[rev-vdW-DF2] CHCH2CHC adsorbed on Ir(211): shortest C-Ir distance (adsorbate C, surface Ir) = 2.03 angstrom, length of the longest C-C bond within the adsorbed species = 1.53 angstrom, r(C–H) within the adsorbate = 1.10 angstrom